Calculated properties

| Formula | Space group | Case | Theory | Remark | E_form [eV/atom] | experiment |
|---|---|---|---|---|---|---|
| PtTaSe4 | P2/m | - | PET-OMAD-S (machine-learned potential) | doubtful: it includes the strain energy of another functional's geometry | -0.48 | - |
| Cd3S2Se | I4/mmm | - | PET-MAD-S 1.6 (machine-learned potential) | - | -0.71 | - |
| B2NP | P-6m2 | - | PBE+D3(BJ) | - | 0.18 | - |
| Ca2SeTe | P-6m2 | - | optB88-vdW | - | -1.90 | - |
| Sn2GeSi5 | Cmm2 | - | PET-OMAD-S (machine-learned potential) | - | 0.10 | - |
| NiPtZr2 | P4/mmm | - | PBE | - | -0.64 | - |
| Pd12Sn3Sb | Pmm2 | - | LAK | doubtful: it includes the strain energy of another functional's geometry | -0.35 | - |
| HgNaP | P63mc | - | PBE+D3(BJ) | doubtful: it includes the strain energy of another functional's geometry | -0.18 | - |
| tungsten mononitride | C2/m | - | revPBE | doubtful: it includes the strain energy of another functional's geometry | 0.05 | WN (phase not stated): formation enthalpy = -24 kJ/mol |
| Al2HgSn | Cm | - | vdW-DF2 | doubtful: it includes the strain energy of another functional's geometry | 0.26 | - |
| CoPdTmGe2 | P4/nmm | - | PBE | - | -0.64 | - |
| Pb5STe4 | I4/mmm | - | PET-MAD-S 1.6 (machine-learned potential) | - | -0.53 | - |
| Al3P2As | P3m1 | - | LDA | - | -0.56 | - |
| P2Te2S | - | isolated sheet | r2SCAN | doubtful: it includes the strain energy of another functional's geometry | 0.19 | - |
| MoTa2C3 | P-3m1 | - | PBEsol | - | -0.42 | - |
| silicon carbide | Cm | - | PBE | - | 0.36 | SiC (phase not stated): formation enthalpy = -62.76 kJ/mol, or -0.32523 eV/atom (298 K) |
| Y2Sc5N7 | R-3m | - | PET-MAD-S 1.6 (machine-learned potential) | - | -2.11 | - |
| Mo4S5Se3 | Pm | Pm-ordered, unlike-pair fraction 25% | LDA | - | -0.94 | - |
| Sn2GeP4 | P21/m | - | PET-OMAD-S (machine-learned potential) | - | 0.25 | - |
| ReVHf | Imma | - | PBE | doubtful: it includes the strain energy of another functional's geometry | -0.44 | - |
| PbCd5S2Se4 | Cm | - | MACE-MPA-0 (machine-learned potential) | - | -0.58 | - |
| Sn2CGe | P3m1 | - | optB86b-vdW | - | 0.56 | - |
| Sr2TiSnO6 | Amm2 | - | r2SCAN | doubtful: it includes the strain energy of another functional's geometry | -2.98 | - |
| Ni3Cu3Sn2 | Amm2 | - | PBE | - | -0.08 | - |
| Au3In | Pmmn | - | r2SCAN | - | -0.14 | - |
| SnPtInLi | F-43m | - | PBEsol | - | -0.47 | - |
| TiGe | Fm-3m | - | PET-OMat-S (machine-learned potential) | - | -0.48 | - |
| Al4Ga2Fe6Gd | Immm | - | PBE+U | - | -0.35 | - |
| indium(III) oxide | Pbcn | - | r2SCAN | doubtful: it includes the strain energy of another functional's geometry | -1.83 | In2O3 (Ia-3): formation enthalpy = -221.3 kcal/mol (298 K) |
| VW2NbS8 | Pmm2 | - | PBE+D3(BJ) | - | -1.00 | - |
| In3AuNi2 | Cmmm | - | r2SCAN | - | -0.23 | - |
| potassium lithium sulfate | P63 | - | MACE-MPA-0 (machine-learned potential) | - | -2.06 | - |